Simulation summary

We ran HSE06 on a two-dimensional crystal of InSiTe₃ (biaxially strained in plane by -3%) and found that its calculated minimum direct band gap is 1.522 eV, its elastic strain energy is 18.98 meV per atom and its average in-plane stress (tensile positive) is -2.494 N/m.
We ran PBE0@PBE on ordered Sr₀.₅Ba₀.₅HfO₃ (P4/mmm) and found that its calculated minimum direct band gap is 6.410 eV.